DFT results

Task: estimate the r2SCAN molecular dynamics result for one impact of a neutral 15 eV He atom on clean W(100) surface (normally incident, aimed 0.70 Å from a top-layer W atom and 1.64 Å from one 1.5 Å deep, substrate temperature 0 K, depths relative to the highest substrate atom, negative above it) (remark: one trajectory, not a mean).
Answer: E$_{kin}$,slab(t = 0.5 fs) 0.00 eV, E$_{kin}$,slab(t = 2.9 fs) 0.00 eV, E$_{kin}$,slab(t = 5.3 fs) 0.00 eV, E$_{kin}$,slab(t = 7.8 fs) 0.00 eV, E$_{kin}$,slab(t = 10.6 fs) 0.11 eV and E$_{kin}$,slab(t = 11.1 fs) 0.20 eV

Task: estimate the r2SCAN molecular dynamics result for one impact of a neutral 14.3 eV Xe atom on clean Pt(111) surface (impact at 45° to the surface normal on a slab at 0 K, incoming line at perpendicular distances of 1.40 and 1.12 Å from two uppermost Pt atoms, depth positive below the highest host atom and negative above) (remark: one trajectory, not a mean).
Answer: E$_{kin}$,slab(t = 1.3 fs) 0.00 eV, E$_{kin}$,slab(t = 16.5 fs) 0.00 eV, E$_{kin}$,slab(t = 30.6 fs) 0.00 eV, E$_{kin}$,slab(t = 44.8 fs) 0.00 eV, E$_{kin}$,slab(t = 59 fs) 0.01 eV and E$_{kin}$,slab(t = 73.7 fs) 0.06 eV

Q: What does r2SCAN molecular dynamics give for one impact of a neutral 35 eV Ar atom on Si(100)-(2×1), with one F on each dimer atom (incident along the normal, aimed at a point 0.1 Å from the highest Si atom, on a line that passes 0.59 Å from F 1.5 Å above the top and 0.10 Å from Si at the top, slab at 0 K, depths below the host's highest atom, negative above it) (remark: one trajectory, not a mean)?
A: The E$_{kin}$,slab(t = 258.1 fs) is 8.24 eV and the E$_{kin}$,slab(t = 341.6 fs) is 8.79 eV.